PBEsol predicts that Ge replacing Al ($\mathrm{Ge_{Al}}$) (site 3 of 3) in NbIr$_4$Al$_5$ (space group P4/mmm, no. 123) (site fraction 1/20) has a DOS within ~0.4 eV of E$_F$ of 0.335 states/eV per atom. AM05 predicts that HfZrMoIr (space group F-43m) has a DOS within ~0.4 eV of E$_F$ of 0.848 states/eV per atom. optPBE-vdW predicts that TiMoNi$_4$Si$_9$ (space group Cm, no. 8) has a DOS within ~0.4 eV of E$_F$ of 0.433 states/eV per atom. HSE06 gives Sn replacing Ge ($\mathrm{Sn_{Ge}}$) in Zr$_5$Ge$_3$ (space group P6$_3$/mcm, no. 193) (site fraction 1/12) a DOS within ~0.4 eV of E$_F$ of 0.392 states/eV per atom. r²SCAN predicts that SnGe3 (space group C2) has a DOS within ~0.4 eV of E$_F$ of 0.033 states/eV per atom. HSEsol predicts that MoCoGe$_4$ (space group Pmc2$_1$, no. 26) has a DOS within ~0.4 eV of E$_F$ of 0.271 states/eV per atom. HSEsol gives Cd substituting for In (13-fold site) in In8GaSn6 (space group R-3) (1 in 16) a DOS within ~0.4 eV of E$_F$ of 0.393 states/eV per atom. OFR2 gives Cu replacing Ru ($\mathrm{Cu_{Ru}}$) in Sc$_3$Ru$_3$BP$_2$ (space group P$\bar{6}$2m, no. 189) (x_Cu = 11.1%) a DOS within ~0.4 eV of E$_F$ of 0.355 states/eV per atom. PBEsol gives a neutral S vacancy defect ($\mathrm{Vac_{S}}$) (site 1 of 2) in Zr$_6$B$_2$CS$_3$ (space group P$\bar{1}$, no. 2) (36-atom simulation cell) a DOS within ~0.4 eV of E$_F$ of 0.338 states/eV per atom. HSE06 gives Co$_2$PdSe$_4$ (space group C2/m, no. 12) a DOS within ~0.4 eV of E$_F$ of 0.278 states/eV per atom, a highest Γ-point phonon frequency of the simulation cell of 290.0 cm^-1 and a ΔE$_{mix}$ vs. C2/m Pd$_3$Se$_4$ and C2/m Co$_3$Se$_4$ of 73.38 meV per atom. TASK gives Bi substituting for Sn in CaNi4Sn2 (space group I4/mcm) (1 in 8) a DOS within ~0.4 eV of E$_F$ of 0.583 states/eV per atom. HISS predicts that a neutral Ta vacancy defect ($\mathrm{Vac_{Ta}}$) in HfTa$_2$Si$_2$ (space group P4/mbm, no. 127) (30-atom simulation cell) has a DOS within ~0.4 eV of E$_F$ of 0.229 states/eV per atom. HSE06+D3(BJ) predicts that Te replacing S ($\mathrm{Te_{S}}$) (site 7 of 8) in HfNbSn$_2$S$_8$ (space group P3m1, no. 156) (site fraction 1/24) (remark: doubtful: the cells may differ in a second way, such as a distortion that only some of them made, so their differences needn't come from the stated change) has a DOS within ~0.4 eV of E$_F$ of 0.159 states/eV per atom. vdW-DF-C09 gives Ru$_3$Ir (space group P3m1, no. 156) (remark: doubtful: the k-mesh, or the interpolation on it, may be too coarse) a DOS within ~0.4 eV of E$_F$ of 0.838 states/eV per atom. optB88-vdW predicts that HfNbZn$_2$ (space group P4/mmm, no. 123) has a DOS within ~0.4 eV of E$_F$ of 0.659 states/eV per atom. LDA predicts that Ba3RuN3 (space group P63/m) has a DOS within ~0.4 eV of E$_F$ of 0.726 states/eV per atom. HSE06 gives CsCl-type RuAl a DOS within ~0.4 eV of E$_F$ of 0.622 states/eV per atom. MS0 predicts that Cu2ZnPbTe4 (space group Fmm2) has a DOS within ~0.4 eV of E$_F$ of 0.331 states/eV per atom. HSE06 predicts that a neutral Ta vacancy defect ($\mathrm{Vac_{Ta}}$) (site 1 of 2) in Ta$_3$RuSe$_8$ (space group Cm, no. 8) (24-atom simulation cell) has a DOS within ~0.4 eV of E$_F$ of 0.409 states/eV per atom. GAM predicts that Mg replacing Ag ($\mathrm{Mg_{Ag}}$) in CaAu$_{10}$Ag$_2$ (space group P$\bar{1}$, no. 2) (site fraction 1/4) has a DOS within ~0.4 eV of E$_F$ of 0.272 states/eV per atom. LDA gives Cu replacing Pt ($\mathrm{Cu_{Pt}}$) in Co$_2$Pt (space group P$\bar{3}$m1, no. 164) (x_Cu = 11.1%) a DOS within ~0.4 eV of E$_F$ of 1.059 states/eV per atom, a spin polarization near the Fermi level of -48.82 %, a net μ$_{spin}$ per cell of 32.48 Bohr magnetons and a maximum atom-resolved spin moment of 1.734 Bohr magnetons. r2SCAN+SOC gives YTiVIr$_2$ (space group F222, no. 22) a DOS within ~0.4 eV of E$_F$ of 0.712 states/eV per atom. r2SCAN-L gives In replacing Pd ($\mathrm{In_{Pd}}$) (site 2 of 3) in Sr$_2$CaPd$_4$Sb$_3$ (space group C222, no. 21) (site fraction 1/12) a DOS within ~0.4 eV of E$_F$ of 0.414 states/eV per atom. r2SCAN+SOC predicts that a neutral Ir vacancy in BaCaIr2N2 (space group P-4m2) (24-atom cell) has a DOS within ~0.4 eV of E$_F$ of 0.257 states/eV per atom.